DFT results

r2SCAN predicts that Mn2BaGe2 (I4/mmm) has a V/N of 21.9 Å³/atom.
r2SCAN gives TaTiGaO6 (P42nm) a formation energy of -2.88 eV atom⁻¹.
phonons at Γ and the response to a field (r2SCAN+rVV10) gives GaZnAgTe3 (C2221) (temperature: 600, bands: hse06, carriers: holes, doping: 19) a low-frequency dielectric constant used as input to AMSET of 11.6 and a ħω_po of 24 meV.
r2SCAN gives SnHf3O8 (P1) (remark: without LO-TO splitting) a highest Γ-point phonon frequency of 770 1/cm.
r2SCAN predicts that Sn5Pd3Y2 (Cmc21) has a density of 8.25 g/cm^3, an energy above the lowest-energy combination of other phases of 10 meV/atom, a cohesive energy of 4.38 eV atom⁻¹ and a Fermi-level density of states of 0.42 per eV per atom.
r2SCAN+rVV10 gives the (01-13) Pb2Se3 surface (P-3m1) a work function Φ of 5.04 eV.
r2SCAN predicts that Zr2YN3 (I4/mmm) has a r2SCAN Fermi-surface spread of the superconducting gap Δ_k, including any spin-orbit correction of 38 %, a clean-limit λ_L (r2SCAN, SOC-corrected where applicable) of 41 nm, a ξ_0 (clean limit, r2SCAN + any SOC correction) of 85 nm, a λ⟨ω²⟩ (r2SCAN, with any SOC correction) of 961 meV², a logarithmic average phonon frequency ω_log in r2SCAN, including any spin-orbit correction of 29.0 meV and a clean-limit depairing current density of 71 MA/cm².
r2SCAN+U gives spinel Fe2ZnO4 (Fd-3m) a thermal-conductivity-weighted median phonon mean free path Λ_50 at room temperature (Boltzmann transport, r2SCAN with Hubbard U) of 166.5 nm, a four-phonon scattering fraction for heat-carrying modes at room temperature from the Boltzmann transport equation with r2SCAN+U of 5.7 % and a r2SCAN+U isotope effect P = κ_pure/κ_nat − 1 on the lattice thermal conductivity at room temperature of 1.59 %.
r2SCAN gives O3-TiNaO2 a formation energy of -2.70 eV atom⁻¹.
r2SCAN predicts that the (0001) Sn3Sr9N2 surface (P-3m1) has a work function Φ of 3.30 eV.
Eliashberg theory (on r2SCAN's linear response, with PBEsol's spin-orbit correction) predicts that InNi4Sb (Cmcm) has a r2SCAN electronic specific heat coefficient γ, including any spin-orbit correction of 10.37 mJ/(mol K²), a T_c (anisotropic Eliashberg, r2SCAN, any SOC correction included) of 0.0 K, an electron-phonon coupling constant of 0.21, an isotropic Eliashberg T_c of 0.0 K, a λ⟨ω²⟩ (r2SCAN, with any SOC correction) of 77 meV² and a logarithmic average phonon frequency ω_log in r2SCAN, including any spin-orbit correction of 16.6 meV.
r2SCAN gives ZrCuCsSe3 (Cmcm) a density of 5.36 g/cm^3, an energy above the lowest-energy combination of other phases of -76 meV/atom and a cohesive energy of 4.32 eV atom⁻¹.
r2SCAN gives VCa2O3 (Immm) a maximum atomic magnetic moment μ_max of 1.44 Bohr magnetons, a μ_0M_s of 0.00 T and a FM stabilisation energy against the most favourable competing order of -111 meV per magnetic atom.
r2SCAN predicts that ZnLi2SiTe4 (I-42m) has a V/N of 28.9 Å³/atom.
r2SCAN+rVV10 gives the (131) Ga3Zr2 surface (Fdd2) an E_surf of 2.05 J/m².
r2SCAN predicts that Rh2La2Ge (C2/c) has a V/N of 21.9 Å³/atom.
r2SCAN, with independent particles gives Fe4TaHf (P-3m1) an extinction coefficient k of the film at 365 nm of 2.89 and a film refractive index at 365 nm of 2.52.
HSE06 predicts that Ag2BaO2 (I41/amd) has a computed minimum direct band gap of 3.09 eV, a density of 6.78 g/cm^3 and an energy above the lowest-energy combination of other phases of 14 meV/atom.
r2SCAN predicts that double perovskite OsZnBa2O6 has a V/N of 13.2 Å³/atom.
r2SCAN predicts that TiBaOF4 (Pbcm) has a computed VBM–CBM gap of 3.93 eV.
phonons at Γ and the response to a field (r2SCAN+rVV10) predicts that Cu2SnBr6 (R-3) has a low-frequency dielectric constant used as input to AMSET of 8.6 and a ħω_po of 16 meV.
r2SCAN+rVV10, from the Fermi surface gives AgLi3Ge (Cmcm) an average plasma frequency of 4.84 eV.
r2SCAN gives the (112) surface of CuAu-ordered Ga2SbAs (P-4m2) an E_surf of 0.58 J/m².
r2SCAN predicts that InZr2C MAX phase has a net magnetization of 0.00 μB per atom.